r2SCAN+rVV10 predicts that Y3SbTeSe2 (P4/mmm) has a calculated E_g of 0.00 eV.
r2SCAN+rVV10 gives AcTe2S (Cmcm) a calculated E_g of 0.00 eV.
DFT-HSE06 gives BaHAsO3 (P21/m) a calculated E_g of 5.07 eV.
r2SCAN+rVV10 predicts that BaPt (Cmcm) has a calculated E_g of 0.00 eV.
DFT-HSE06 gives Rb2NaAu3Sb2 (R-3m) a calculated E_g of 1.41 eV.
DD-r2SCANH with spin-orbit coupling predicts that RbTl2Cr3O12 (C2/m) has a calculated E_g of 3.95 eV.
DFT-HSE06 predicts that K2Ti(BO3)2 (R-3m) has a calculated E_g of 3.61 eV.
DFT-HSE06 gives RaCaGe (P4/nmm) a calculated E_g of 0.44 eV.